Calculated properties

Crystal, Symmetry, Functional, Remark, Formation enthalpy [eV atom⁻¹], measured
Hf2WSe2Te4, P3m1, r2SCAN, doubtful: it includes the strain energy of another functional's geometry, -0.77, -
K2ScRuO6, Fm-3m, r2SCAN+rVV10, doubtful: it includes the strain energy of another functional's geometry, -2.03, -
BaAg2SiS4, "I222, #23", HSE06, doubtful, -1.05, -
Be3CdZn2Se6, "P3m1, #156", r2SCAN, -, -0.80, -
Pb2SiGe3, "P3m1, #156", HSE06, -, 0.29, -
Zn2AlBiO6, "R3, #146", SevenNet-l3i5 (machine-learned potential), -, -1.55, -
MgPdZn2, "I4/mmm, #139", HSE06, -, -0.50, -
CoSi, "P6_3/mmc, #194", LDA, -, -0.48, CoSi (P213): formation enthalpy = -100 kJ/mol (298 K)
ZrNb4, "C2/m, #12", PET-OMat-S (machine-learned potential), -, 0.05, -
DyZr2N3, P-3m1, PET-OMat-S (machine-learned potential), -, -1.82, -
CsLiS, "R-3m, #166", r2SCAN, -, -1.20, -
Cd2MgSTe2, Imm2, PBEsol, -, -0.64, -
CuAgCdSiS2Te2, "C2, #5", PET-OMat-S (machine-learned potential), -, -0.29, -
In3Ga2AsSb4, "R3m, #160", PBEsol, -, -0.10, -
VZr2Se6, "P-31m, #162", r2SCAN, doubtful: it includes the strain energy of another functional's geometry, -1.28, -
AgCuPS4, "I-4, #82", r2SCAN+rVV10, -, -0.31, -
Ti3Cu4Si2, "P-62m, #189", HSE06, -, -0.41, -
TiOsTl2, F-43m, SevenNet-l3i5 (machine-learned potential), -, 0.52, -
Mg3BeN2O, "P4/mmm, #123", rSCAN, -, -1.57, -
Mg4PAsI2, "P2/m, #10", HSE06, -, -0.87, -
W2TaSi6, "Fmmm, #69", r2SCAN+SOC, -, -0.31, -
Bi4Sb2S3, "P-3m1, #164", r2SCAN+D3(BJ), -, -0.19, -
ScPdZn, "Cmcm, #63", SevenNet-0 (machine-learned potential), -, -0.74, -
inverse perovskite Ba3PbO, -, r2SCAN, -, -1.63, -